First-principles data

compound & space group & theory & ΔH_f [eV per atom] & experiment \\
\hline
3R-CS2Ta2 & R-3m & r2SCAN+D4 & -1.1 & - \\
BiIn31Te32S16 & Cm & HSEsol & -0.4 & - \\
Ag2ZrTe3 & C2/m & r2SCAN+rVV10 & -0.6 & - \\
CaPtCd2 & Cmcm & r2SCAN & -0.6 & - \\
Ba3GaIr2 & P2_1/c & r2SCAN & -0.4 & - \\
CdIn4P4S & R3m & r2SCAN+rVV10 & -0.4 & - \\
O48V16YZn15 & P1 & r2SCAN+U & -2.2 & - \\
double perovskite Ba2MgO6W & Fm-3m & r2SCAN+U & -3.0 & - \\
AgCdCuSiTe4 & I-4 & HSE06+D3 & -0.2 & - \\
Pd2Sb3Sr3 & Cmcm & r2SCAN & -1.0 & - \\
A15 Nb3Sb & - & PBEsol & -0.3 & - \\
Mg8Sb15Sn8Te & C2 & HSEsol & -0.2 & - \\
MnO6Sm2Ti & P2_1/c & r2SCAN+U & -3.4 & - \\
Hf5B6 & Cmmm & r2SCAN & -0.9 & - \\
F6Mn2Pb & P-31m & r2SCAN+U & -2.8 & - \\
Cd15O8ReTe8 & C2 & r2SCANh & -0.7 & - \\
CaNb2O4 & Pbcm & r2SCAN+rVV10 & -3.0 & - \\
N6Ta3Y & Ia-3 & PBEsol & -1.3 & - \\
Rh5AgZn6 & Immm & r2SCAN & -0.4 & - \\
Nb4O13Tl4 & F-43m & r2SCAN & -2.2 & - \\
3R-AgInO2 & - & HSE06+D3 & -1.1 & - \\
Hf3N3Zr & I-43m & r2SCAN & -1.6 & - \\
BaO3Si & P2_12_12_1 & HSE06 & -3.1 & formation enthalpy = -1623.6 kJ/mol, or -3.3655 eV/atom (298 K) \\
Hg8Se12VZn3 & P1 & r2SCAN+rVV10 & -0.4 & - \\
Ge4La2Mn3Zn & P-4m2 & r2SCAN & -0.6 & - \\
Al2Ca3O6 & R-3 & r2SCAN & -3.2 & Al2Ca3O6 (Pa-3): formation enthalpy = -861 kcal/mol (298 K) \\
B27 BHf & - & r2SCAN+rVV10 & -0.8 & BHf (phase not stated): formation enthalpy = -47 kcal/mol, or -1.02 eV/atom (298 K) \\
Pb23MgO24 & Amm2 & HSE06+D3 & -1.1 & - \\
Ba2CoO6Te & C2/m & r2SCAN+U & -2.2 & - \\
Zn4BeS5 & I-4 & r2SCAN & -1.0 & - \\
As12Ge7Mg8P4Si & P1 & r2SCANh & -0.4 & - \\
Ba16Hf7O32W & P4/mmm & PBE0 & -3.2 & - \\